{"formula": "HfTiRh2Si2", "sg": "No. 31", "xc": "HSE06", "calculated bandgap energy [eV]": 0.00}
{"formula": "La3Rh2AgIn3", "sg": "No. 157", "case": "neutral lanthanum antisite on the indium site, 27-site supercell", "xc": "PBEsol", "average outward relaxation of the first-neighbor shell around the defect [Å]": 0.071, "maximum change in position of a host atom [Å]": 0.252}
{"formula": "Ti6V6Mn2Cu", "sg": "No. 69", "xc": "PET-OMat-S (machine-learned potential)", "isotropic shear modulus μ (Hill approximation) [GPa]": 35.04, "aggregate Young's modulus Y (VRH) [GPa]": 97.20, "maximum zone-centre phonon frequency ω_max of the modelled cell [cm⁻¹]": 277.8, "energy of mixing ΔE_mix (reference states: Ti2V2Mn and Ti2V2Cu, both in space group I4/mmm) [meV per atom]": 6.351, "Poisson's ratio (Hill)": 0.387, "longitudinal sound speed in the polycrystalline material [km s⁻¹]": 5.649}
{"formula": "IrRhZnAl", "sg": "No. 216", "case": "(110) slab, slab thickness = 6.3 Å", "xc": "r²SCAN+SOC", "WF [eV]": 4.85}